Computed values

tantalum nitride (TaN) [P-6m2, No. 187], tantalum-site chromium / optB86b-vdW on r2SCAN geometries / μ(Cr): 1.06 μB
amorphous In-Zn oxide (In:Zn = 2:1), In atom (bonded to 5 O; 3.42 Å from the defect) at interstitial H (charge -1; as a hydroxyl; nearest metals Zn at 2.5 Å, Zn at 2.6 Å, Zn at 2.6 Å, In at 2.7 Å and In at 2.8 Å) / DFT (r2SCAN) (remark: not checked against measurements; a learned potential made the glass; it may ionize in a larger cell; metals trap two of the electrons, and in HSE06 such forms are almost never as stable as charge +1; without the cell's charged background, about 0.2 eV higher per unit of positive charge; with the core hole its sign may differ) / initial-state ΔBE(In 1s) vs. the In mean in the defect-free film: 0.26 eV / In 1s binding energy shift in the initial-state approximation, relative to the same atom without the defect: -0.11 eV